Computed values

Within r2SCAN+rVV10, the etch step (*Si)2(*SiCl)CCl → the surface without it + CCl2(g) (CCl2 leaving, with its neighbour's Cl; C in place of the reacting Si atom) on chlorine-passivated Si(100)-2×1 surface with one chlorine atom on each dimer atom (periodic slab with a lateral area of 1.18 nm²) (remark: the saddle covers only part of the step) is found to have a change in the slab's outward dipole per simulation cell on going from the unreacted surface to the saddle point of 0.21 e Å, a Hirshfeld (stockholder) charge of the reacting carbon atom in the activated complex of -0.09 e and a Hirshfeld (stockholder) charge of the reacting chlorine atom in the activated complex of 0.08 e.